{"formula": "Ir4NiCoSi4", "sg": "P-3m1", "case": "1/1 SL", "xc": "MACE-MPA-0 (machine-learned potential)", "volume per atom [A^3/atom]": 13.6}
{"formula": "Au2Cu4Pd", "sg": "P-4m2", "xc": "WC", "remark": "doubtful: it includes the strain energy of another functional's geometry", "E_f [eV per atom]": 0.04}
{"formula": "CuCoF4", "sg": "Cmmm", "case": "1/1 SL", "xc": "TPSS", "density of electronic states g(E) within roughly 0.4 eV on either side of the Fermi level [states/eV per atom]": 0.393, "spin polarization around the Fermi energy [%]": -96.15, "maximum atom-resolved spin moment [μ_B]": 2.792}
{"formula": "NiPd4Fe3", "sg": "I4/mmm", "xc": "EAM (force field)", "compression modulus [GPa]": 172}
{"formula": "LuYH2ClI3", "sg": "P3m1", "case": "2/2 SL", "xc": "rVV10", "calculated VBM–CBM gap [eV]": 2.86}
{"formula": "Ni3PtCo2", "sg": "Amm2", "xc": "EAM (force field)", "volume per atom [A^3/atom]": 11.4}
{"formula": "TaTi", "sg": "Pmma", "case": "2 + 2 superlattice", "xc": "MACE-MPA-0 (machine-learned potential)", "volume per atom [A^3/atom]": 17.7}
{"formula": "PdPtZr3Hf3", "sg": "R-3", "case": "2/2 SL", "xc": "GGA-PBEsol", "E_f [eV per atom]": -0.44}
{"formula": "Ir6FeCr", "sg": "Pmma", "case": "2/2 SL", "xc": "SevenNet-0 (machine-learned potential)", "remark": "not the ground state", "E_f [eV per atom]": -0.17}
{"formula": "KLuF4", "sg": "P4/mmm", "xc": "HSE03", "strong optical absorption onset E_onset at 10 μm⁻¹ [eV]": 9.917, "spectral reflectance at 589 nm [%]": 4.002, "refractive index n (λ = 589 nm)": 1.500, "optical extinction coefficient at a wavelength of 589 nm": 0.000, "refractive index n (λ = 193 nm)": 1.586, "optical extinction coefficient at a wavelength of 193 nm": 0.000}
{"formula": "NbS2H", "case": "sheet, two layers, parallel, S over H", "xc": "LDA", "calculated VBM–CBM gap [eV]": 1.87}
{"formula": "ZnZr2N", "sg": "Cmcm", "xc": "r²SCAN", "volume per atom [A^3/atom]": 15.6}